{"formula": "monoclinic calcium beryllium fluoride CaBe₂F₆", "sg": "C2/c", "xc": "GGA-PBE", "energy of formation [eV/atom]": -3.46}
{"formula": "hexagonal gadolinium thorium osmium antimonide GdTh₂OsSb₂", "sg": "P6₃/mmc", "xc": "r2SCAN+rVV10", "net moment [μB/atom]": 1.30}
{"formula": "orthorhombic lithium manganese oxide LiMn₂O₃", "sg": "Cmc2₁", "xc": "r²SCAN", "density [g/cm³]": 3.96, "cohesive energy [eV/atom]": 4.71}
{"formula": "TiCl3", "sg": "P-1", "xc": "r2SCAN+U", "remark": "the magnetic order is undecided", "largest atomic moment [μB]": 0.82, "magnetisation [T]": 0.00, "lead of parallel spins over the best other order [meV per magnetic atom]": 0.0}
{"formula": "orthorhombic RhBC₃N₃(CN)", "sg": "Amm2", "xc": "r²SCAN", "volume [Å³/atom]": 12.0}
{"formula": "tetragonal Be₅Cl₄F₆", "sg": "P4̄", "xc": "r²SCAN", "calculated band gap [eV]": 7.29}
{"formula": "orthorhombic tantalum chloride Ta₃Cl₇", "sg": "Cmce", "xc": "r²SCAN", "density [g/cm³]": 5.55, "energy above competing phases [meV/atom]": 12, "cohesive energy [eV/atom]": 4.80}
{"formula": "Li4SrTe3", "sg": "R-3m", "xc": "GGA-PBE", "density [g/cm³]": 3.86, "energy above competing phases [meV/atom]": 1, "cohesive energy [eV/atom]": 3.13}
{"formula": "half-Heusler MgNiBi", "xc": "derived from the RPA on formation and cohesion (on PBEsol's orbitals)", "formation energy per Mg atom by the RPA [eV]": -0.74}
{"formula": "orthorhombic cerium nickel arsenide CeNi₅As₃", "sg": "Cmcm", "xc": "r²SCAN", "largest atomic moment [μB]": 1.02, "size of the spin polarisation at Fermi level [%]": 0.0}
{"formula": "rhombohedral francium yttrium vanadium oxide FrYV₂O₇", "sg": "R3m", "xc": "r²SCAN", "calculated band gap [eV]": 3.33}
{"formula": "tetragonal Cu₂PO₄", "sg": "I4̄2m", "xc": "r²SCAN", "density [g/cm³]": 4.50, "energy above competing phases [meV/atom]": 28, "cohesive energy [eV/atom]": 4.72, "states at Fermi level [per eV per atom]": 0.34}
{"formula": "tetragonal intermetallic Ca₃La₂Os", "sg": "P4/mmm", "xc": "r²SCAN", "largest atomic moment [μB]": 0.05, "magnetisation [T]": 0.02, "size of the spin polarisation at Fermi level [%]": 10, "lead of parallel spins over the best other order [meV per magnetic atom]": 9.1}
{"formula": "monoclinic Na₂H₂F₃(HF₂)", "sg": "Cm", "xc": "DD-r2SCANH", "excess of the least direct gap over the band gap by DD-r2SCANH [eV]": 0.00}
{"formula": "tetragonal manganese iron cobalt silicide Mn₅Fe₄Co₆Si₅", "sg": "I4̄", "xc": "r²SCAN", "density [g/cm³]": 7.64, "energy above competing phases [meV/atom]": 59, "cohesive energy [eV/atom]": 4.67, "states at Fermi level [per eV per atom]": 0.48}
{"formula": "rhombohedral manganese iron fluoride Mn₃Fe₂F₁₂", "sg": "R3̄", "xc": "r2SCAN+U", "volume [Å³/atom]": 12.8}